First-principles data

tetragonal VNb₂ (I4/mmm); LDA; mean density of states in a window of roughly ±0.2 eV centred on EF 1.500 states/eV per atom; average vF 4.096 10⁵ m/s; G_VRH 14.53 GPa; isotropic Young's modulus in the Voigt–Reuss–Hill (VRH) scheme 42.53 GPa; elastic stiffness coefficient c11 267.6 GPa; elastic stiffness coefficient c12 154.0 GPa
Ga4NP2Sb (P3m1), -1% uniaxial strain along [1-100]; AM05; mean density of states in a window of roughly ±0.2 eV centred on EF 0.122 states/eV per atom
trigonal Ga₂AlN₂P (P3m1); PBEsol; mean density of states in a window of roughly ±0.2 eV centred on EF 0.098 states/eV per atom; Drude plasma energy ħω_p averaged over directions 2.245 eV; intraband plasma frequency ωp (E ∥ ab) 2.446 eV; mean ρ0 × λ over crystal directions 50.35 10⁻¹⁶ Ω m²; ρλ figure of merit for basal-plane transport 43.48 10⁻¹⁶ Ω m²; ρ0λ along c 73.63 10⁻¹⁶ Ω m²
monoclinic SnMoS₄ (Cm); HSE06; mean density of states in a window of roughly ±0.2 eV centred on EF 0.236 states/eV per atom
tetragonal Hf₄MoPd (P4/mmm), on the lattice of Ti4MoPd; r2SCAN+SOC; mean density of states in a window of roughly ±0.2 eV centred on EF 0.880 states/eV per atom
cubic ZrAuZn₂ (F-43m); PBEsol; mean density of states in a window of roughly ±0.2 eV centred on EF 0.356 states/eV per atom; average vF 6.354 10⁵ m/s; G_VRH 26.24 GPa; isotropic Young's modulus in the Voigt–Reuss–Hill (VRH) scheme 73.86 GPa; elastic stiffness coefficient c11 147.2 GPa; elastic stiffness coefficient c12 125.3 GPa
orthorhombic MgLa₂ (Cmcm), +1% biaxial strain in the (001) plane, other dimensions held; AM05; mean density of states in a window of roughly ±0.2 eV centred on EF 1.194 states/eV per atom
MAX-phase Zr₂InN, -0.75% biaxial strain in the (0001) plane; PBEsol; mean density of states in a window of roughly ±0.2 eV centred on EF 0.390 states/eV per atom; energy relative to the unstrained structure 1.407 meV atom⁻¹; half-trace of the in-plane stress tensor (compression negative) -1.954 GPa
Ti3Rh (Pm-3n), on the lattice of Ti3Au; MS-PBEl; mean density of states in a window of roughly ±0.2 eV centred on EF 1.487 states/eV per atom
Hf2S3Te (P3m1); LDA; mean density of states in a window of roughly ±0.2 eV centred on EF 0.240 states/eV per atom
rhombohedral Na₃HgF₆ (R3), at 8 GPa; HSE06 (remark: doubtful: the average over energy may be far from the value at the Fermi level itself, and can even change the other way); mean density of states in a window of roughly ±0.2 eV centred on EF 0.861 states/eV per atom
NiAs-type IrSb, +3.6% uniaxial strain along [1-100], other dimensions held; PBEsol; mean density of states in a window of roughly ±0.2 eV centred on EF 0.526 states/eV per atom; average vF 6.909 10⁵ m/s; energy relative to the unstrained structure 17.88 meV atom⁻¹; longitudinal stress in uniaxial tension (+) or compression (−) 7.979 GPa
TiIr (Cmcm); MS-B86bl; mean density of states in a window of roughly ±0.2 eV centred on EF 0.769 states/eV per atom
hexagonal Cu₃Ge (P6₃/mmc); PBEsol; mean density of states in a window of roughly ±0.2 eV centred on EF 0.262 states/eV per atom; energy difference ΔE with respect to the Pm-3m phase -17.44 meV atom⁻¹
hexagonal Ti₄Al₃ (P6/mmm); SCAN; mean density of states in a window of roughly ±0.2 eV centred on EF 0.538 states/eV per atom
Ti2MoAu (P4/mmm); r²SCAN; mean density of states in a window of roughly ±0.2 eV centred on EF 0.799 states/eV per atom; average vF 3.385 10⁵ m/s
orthorhombic WMo₂ (Cmme), on the lattice of NbMo2; r2SCAN+SOC; mean density of states in a window of roughly ±0.2 eV centred on EF 0.518 states/eV per atom
orthorhombic Nb₂AuB₂ (Cmmm); HISS; mean density of states in a window of roughly ±0.2 eV centred on EF 0.222 states/eV per atom
tetragonal Mn₂FePb (P4/mmm); BEEF-vdW; mean density of states in a window of roughly ±0.2 eV centred on EF 0.681 states/eV per atom; average vF 2.389 10⁵ m/s; spin polarization P close to the Fermi level -42.71 %; largest atomic spin magnetic moment 3.083 Bohr magnetons
tetragonal BaSrZn (P4/mmm); OFR2; mean density of states in a window of roughly ±0.2 eV centred on EF 0.957 states/eV per atom
tetragonal GdIrSi₃ (I4mm); PBEsol; mean density of states in a window of roughly ±0.2 eV centred on EF 0.315 states/eV per atom; spin polarization P close to the Fermi level -13.77 %; largest atomic spin magnetic moment 6.922 Bohr magnetons
tetragonal SrPb₂Bi (P4/mmm), -1.6% biaxial strain in the (110) plane; HSE06; mean density of states in a window of roughly ±0.2 eV centred on EF 0.514 states/eV per atom; average vF 6.513 10⁵ m/s; energy relative to the unstrained structure 3.611 meV atom⁻¹; half-trace of the in-plane stress tensor (compression negative) -1.160 GPa
Sn2Mo2CGe3 (Pmm2); HSE06 (remark: doubtful: it relaxed to a cell whose proportions differ from the given one's by over 8%); mean density of states in a window of roughly ±0.2 eV centred on EF 0.380 states/eV per atom
rhombohedral La₂CoSi (R3m); LDA; mean density of states in a window of roughly ±0.2 eV centred on EF 1.052 states/eV per atom; average vF 2.186 10⁵ m/s